With DFT-r2SCAN, we obtain for Ga4AlBP4Sb2 (Cm) a hole effective mass (harmonic mean over directions) of 0.201 m₀.

With rVV10, we obtain for C6H6In2I2Se4 (P-1) (external pressure of 1 GPa) (remark: doubtful) a hole effective mass (harmonic mean over directions) of 1.214 m₀.

Calculations on C8H8O2Se2 (P-1) (on the lattice of C8H8O2S2) with DFT-r2SCAN (remark: doubtful) yield a hole effective mass (harmonic mean over directions) of 2.520 m₀.

With DFT (LDA), we obtain for C8H8OS2 (P-1) ((001) in-plane biaxial strain of +1.5%, no out-of-plane cell relaxation) a hole effective mass (harmonic mean over directions) of 4.208 m₀.

With DFT-r2SCAN, we obtain for ordered Ba0.25Sr0.75TiO3 (Amm2) (at the lattice parameters of BaSr3Zr4O12) (remark: doubtful) a hole effective mass (harmonic mean over directions) of 1.361 m₀.

With PBEsol+U, we obtain for InNiF3 (Pm-3m) a hole effective mass (harmonic mean over directions) of 1.423 m₀, a frequency of the highest optical mode at Γ in the computed cell of 482.5 cm-1 and a highest spin magnetic moment among all atomic sites of 1.764 μB.

With DFT-PBEsol, we obtain for InGa3O6 (Cm) (remark: doubtful) a hole effective mass (harmonic mean over directions) of 1.537 m₀.

With WC, we obtain for Mg2InVO6 (R3) a hole effective mass (harmonic mean over directions) of 1.209 m₀.

Calculations on ScInGaCoO6 (R3) with DFT-r2SCAN (remark: doubtful) yield a hole effective mass (harmonic mean over directions) of 4.208 m₀.

Calculations on SiO2 (P6222) (+0.8% uniaxial strain along [0001]) with DFT (LDA) (remark: doubtful) yield a hole effective mass (harmonic mean over directions) of 2.564 m₀.

With DFT-PBEsol, we obtain for TeO2 (Ima2) (shear strain of +1.5% between the [001] and [100] directions) a hole effective mass (harmonic mean over directions) of 1.299 m₀, a strain energy per atom of 0.148 meV/atom and a τ_shear of 0.206 GPa.

Calculations on C12H12N2Te2 (P-1) (at 3 GPa) with rVV10 (remark: doubtful: the cell isn't fully relaxed) yield a hole effective mass (harmonic mean over directions) of 0.811 m₀.

With DFT-r2SCAN, we obtain for Hf3WN6 (Cmc21) (remark: doubtful) a hole effective mass (harmonic mean over directions) of 1.442 m₀.

Calculations on BaYLiTe3 (P21/m) (on the lattice of BaYLiSe3) with DFT (LDA) (remark: doubtful: the gap is so narrow that the bands may be inverted) yield a hole effective mass (harmonic mean over directions) of 0.440 m₀.

Calculations on YLuGe2O7 (C2) with LMBJ (remark: doubtful) yield a hole effective mass (harmonic mean over directions) of 4.934 m₀.

Calculations on C2N2S (Pbca) ((100) in-plane biaxial strain of +3%, no out-of-plane cell relaxation) with rVV10 yield a hole effective mass (harmonic mean over directions) of 4.643 m₀, a strain energy per atom of 2.403 meV/atom and an average in-plane stress (tensile positive) of 0.684 GPa.

With BEEF-vdW, we obtain for AgPbTeF (P4/nmm) a hole effective mass (harmonic mean over directions) of 0.336 m₀, an arithmetic mean of the Voigt and Reuss shear moduli of 16.52 GPa, an E_Hill of 44.18 GPa, a c11 of 75.24 GPa and a c12 of 33.56 GPa.

With DFT-r2SCAN, we obtain for LiTaO2 (P63/mmc) a hole effective mass (harmonic mean over directions) of 0.666 m₀.

Calculations on C3H6MoN2O6 (P21/m) (at 3 GPa) with rVV10 (remark: doubtful) yield a hole effective mass (harmonic mean over directions) of 3.818 m₀.

With rSCAN, we obtain for SrB2S4 (Cccm) (remark: doubtful) a hole effective mass (harmonic mean over directions) of 0.689 m₀.

Calculations on GeO2 (C2/m) (uniaxially strained by +1% along [001]) with DFT-PBEsol (remark: doubtful) yield a hole effective mass (harmonic mean over directions) of 3.797 m₀.

Calculations on BaCaPH (P63mc) with DFT-PBEsol yield a hole effective mass (harmonic mean over directions) of 1.530 m₀, an arithmetic mean of the Voigt and Reuss shear moduli of 17.71 GPa, an E_Hill of 45.78 GPa, a c11 of 67.99 GPa and a c12 of 31.67 GPa.

With DFT-HSE06, we obtain for RbKC2O2 (Cmcm) (+3% uniaxial strain along [010], other dimensions held) (remark: doubtful) a hole effective mass (harmonic mean over directions) of 2.814 m₀.

Calculations on Na2LiAg3C6 (R32) with DFT-r2SCAN yield a hole effective mass (harmonic mean over directions) of 1.563 m₀.

With DFT-HSE06, we obtain for NaBa4Ta3O12 (Im-3m) (+1.5% shear strain between [110] and [001]) (remark: doubtful) a hole effective mass (harmonic mean over directions) of 0.975 m₀.

Calculations on RbAlSe2O8 (P-3m1) (external pressure of 8 GPa) with DFT-PBEsol (remark: doubtful) yield a hole effective mass (harmonic mean over directions) of 2.626 m₀.

With DFT-PBEsol, we obtain for ordered In0.75Al0.25P0.5Sb0.5 (Cm) (remark: doubtful) a hole effective mass (harmonic mean over directions) of 0.096 m₀.

With DFT-r2SCAN, we obtain for a 2D sheet of ScGeBiTe4 (in-plane εxx = εyy = +1%) a hole effective mass (harmonic mean over directions) of 0.505 m₀, a strain energy per atom of 1.371 meV/atom and a mean in-plane stress (σxx + σyy)/2 (negative in compression) of 1.091 N/m.

Calculations on SnSe (I4/m) ((001) in-plane biaxial strain of +1.6%) with DFT-r2SCAN (remark: doubtful) yield a hole effective mass (harmonic mean over directions) of 0.778 m₀. Measurements on unstrained SnSe (orthorhombic, Pnma) find a hole mass of 0.15 m_e (density-of-states).

Calculations on Pb3Ti2O5F4 (I4/mmm) (external pressure of 4 GPa) with DFT-r2SCAN yield a hole effective mass (harmonic mean over directions) of 1.470 m₀.

With PBEsol+D3(BJ), we obtain for 3R-Lu2CCl2 (external pressure of 1 GPa) a hole effective mass (harmonic mean over directions) of 0.863 m₀.

With vdW-DF3-opt1, we obtain for vacancy-ordered double perovskite Cs2PtCl6 (Fm-3m) (+1.6% uniaxial strain along [110], other dimensions held) (remark: doubtful) a hole effective mass (harmonic mean over directions) of 3.140 m₀.